DFT results

orthorhombic Ba4ZnIr2O10 (space group Cmc21) by r2SCAN meta-GGA → separation of the two highest valence bands in the VBM spin channel 0.00 eV
Fe5Co3 (space group Immm) by r2SCAN meta-GGA → total magnetic moment per atom 2.45 Bohr magnetons per atom
monoclinic RbKMoSe4 (space group P21/m) by r2SCAN+rVV10 → absolute value of eQV_zz/h at the potassium nucleus 1.69 MHz, frequency of the uppermost K NQR line 0.913 MHz, zz component of the Mo electric-field-gradient tensor in its principal axis system 1.53 ×10²¹ V/m², quadrupole asymmetry parameter for molybdenum 0.71, absolute value of eQV_zz/h at the molybdenum nucleus 0.812 MHz, frequency of the uppermost Mo NQR line 0.225 MHz
HfZr2Sb3 (space group Cmcm) by r2SCAN meta-GGA → plasma frequency ωp 2.06 eV, root mean square (RMS) electron velocity on the Fermi surface 2.44 ×10⁵ m/s, λ × ρ0 30.3 ×10⁻¹⁶ Ω m², smallest intraband plasma frequency 1.92 eV, max. plasma freq. 2.13 eV, ρλ product along the best axis 27.6 ×10⁻¹⁶ Ω m²
orthorhombic Ti2O3F (space group Pmn21) by r2SCAN+U → μ0M 0.18 T, P(EF) 100 %
La4Sb3Te (space group P2/c) by r2SCAN+rVV10 → centroid of the occupied Sb 5p PDOS (EF = 0) -2.27 eV, number of electrons in occupied 5s states per Te atom 1.6, centroid of the occupied Te 5s PDOS (EF = 0) -11.94 eV, number of electrons in occupied 5p states per Te atom 4.5, centroid of the occupied Te 5p PDOS (EF = 0) -3.69 eV
tetragonal LiPdPSe4 (space group I4/mcm) by r2SCAN shifted to the HSE06 gap → zero-frequency electronic refractive index 2.67, high-frequency dielectric constant ε∞ 7.14, n(589 nm) 3.20, optical birefringence (λ → ∞) 0.633, birefringence at a wavelength of 589 nm 1.176, E_onset (direct absorption, α = 1/μm) 2.17 eV
trigonal Sr2In3Al (space group P3m1) by r2SCAN meta-GGA → interband contribution to ε2 at 3 eV 14, interband contribution to ε2 at 5 eV 3.3
Ag2Al (space group Cm) by r2SCAN meta-GGA (remark: metallic, and in good metals electrons carry most of the heat) → B/G 2.79, longitudinal sound velocity vL 4.42 km s⁻¹, speed of sound (transverse waves) 2.18 km s⁻¹, average acoustic velocity 2.44 km s⁻¹, ΘD 285 K, theoretical minimum κL 0.75 W m-1 K-1
tetragonal La2Au3InGe4 (space group P-4m2) by r2SCAN meta-GGA → zz component of the La electric-field-gradient tensor in its principal axis system 3.95 ×10²¹ V/m², quadrupole asymmetry parameter for lanthanum 0.44, absolute value of eQV_zz/h at the lanthanum nucleus 19.7 MHz, frequency of the uppermost La NQR line 4.14 MHz, zz component of the In electric-field-gradient tensor in its principal axis system -11.2 ×10²¹ V/m², quadrupole asymmetry parameter for indium 0.00
C12H9ClN2S (space group P-1) by r2SCAN+rVV10 → energy offset between the first and second valence bands 0.23 eV
cubic TaZn2 (space group Fd-3m) by r2SCAN meta-GGA → N_5d(EF) of Ta in states/(eV·Ta atom) 0.76, N_3d(EF) of Zn in states/(eV·Zn atom) 0.016
tetragonal LaNbAsO (space group P4/nmm) by r2SCAN meta-GGA → density of states at the Fermi energy 0.32 per eV per atom
triclinic RbAg2MnCl8 (space group P-1) by r2SCAN+U+rVV10 → minimum Mn–Cl interatomic distance 2.31 Å, minimum Ag–Cl interatomic distance 2.43 Å, minimum Rb–Cl interatomic distance 3.34 Å
YZr2Ru (space group Immm) by r2SCAN meta-GGA → number of electrons in occupied 4d states per Y atom 2.1, centroid of the occupied Y 4d PDOS (EF = 0) -1.83 eV, number of electrons in occupied 4d states per Zr atom 3.0, centroid of the occupied Zr 4d PDOS (EF = 0) -1.74 eV, number of electrons in occupied 4d states per Ru atom 7.4, centroid of the occupied Ru 4d PDOS (EF = 0) -2.45 eV
tetragonal LaRu2SiAs (space group I4mm) by r2SCAN meta-GGA → compression modulus 129 GPa